Simulation summary

* B2 RhAl (space group Pm-3m), (211) surface: r2SCAN surface energy γ 2.29 J m⁻²
* GdCuHg6Zn8Se8S8 (space group Cm), (101) surface: r2SCAN+rVV10 surface energy γ 0.50 J m⁻²
* trigonal CuNi2Co3Te2 (space group #156), (0001) surface plane: r2SCAN surface energy γ 0.06 J m⁻²
* δ′-Ti2N (space group I41/amd), (001) surface: r2SCAN surface energy γ 2.06 J m⁻²
* tetragonal Bi2CuLa (space group #129), (201) surface plane: r2SCAN+rVV10 surface energy γ 0.91 J m⁻²
* orthorhombic La2Ba2GeS3 (space group #51), (001) surface plane: r2SCAN+rVV10 surface energy γ 0.41 J m⁻²
* Ti2Os4SnGe (space group P4/mmm), (103) surface: r2SCAN surface energy γ 2.60 J m⁻²
* Cs2CuAsSe4 (space group I-4), (100) surface: r2SCAN surface energy γ 0.19 J m⁻²